First-principles data

| Compound | Symmetry | Method | Result |
|---|---|---|---|
| ZrCo2GaAl4 | I4/mmm | r2SCAN | B0 133 GPa |
| monoclinic Rh₄Si₅ | P2₁/m, monoclinic | r2SCAN | occupation n_4d per Rh atom 8.4; mean energy of the filled rhodium 4d states measured from the Fermi level -3.57 eV; occupation n_3p per Si atom 2.6; mean energy of the filled silicon 3p states measured from the Fermi level -4.53 eV |
| tetragonal CeCdPa₂O₈ | I4̄m2, tetragonal | r2SCAN | E_f -3.43 eV atom⁻¹ |
| triclinic C₁₈H₂₆CuN₄O₄ | P1̄, triclinic | HSE06 | theoretical smallest direct gap 3.72 eV |
| tetragonal La₂Pd₄AuAs₃ | P4̄m2, tetragonal | r2SCAN | PDOS(EF) of lanthanum 5d orbitals per eV per atom of La 0.46; PDOS(EF) of lanthanum 4f orbitals per eV per atom of La 0.10; PDOS(EF) of palladium 4d orbitals per eV per atom of Pd 0.35; PDOS(EF) of gold 5d orbitals per eV per atom of Au 0.090; PDOS(EF) of arsenic 4s orbitals per eV per atom of As 0.055; PDOS(EF) of arsenic 4p orbitals per eV per atom of As 0.46 |
| tetragonal V₅Mn₄Ga | P4/mmm, tetragonal | r2SCAN | maximum ρλ over the transport axes 654 ×10⁻¹⁶ Ω m² |
| orthorhombic Sr₃CaO₄ | Cmmm, orthorhombic | r²SCAN shifted to the HSE06 gap | n(0) 1.83; optical dielectric constant 3.33; n at 589 nm 1.86; long-wavelength birefringence 0.000; birefringence at 589 nm 0.000; constringence 38 |
| Li4CrPu3S8 | R-3m | r2SCAN | theoretical electronic band gap 0.37 eV |